Computed values

formula, space group, case, theory, result, experiment
β-WP₂, -, "aluminum substituting for tungsten, 25% Al", AM05, N(E) within ~0.4 eV of E_F 0.300 states/eV per atom, -
stibnite Sb₂S₃, "Pnma, no. 62", "zirconium substituting for antimony (3-fold site), 1 in 16", rVV10, calculated largest energy gap near the Fermi level 0.992 eV; calculated HOMO-LUMO energy gap ΔE_HL 0.000 eV, undoped Sb2S3 (Pnma): band gap = 1.7 eV (0 K)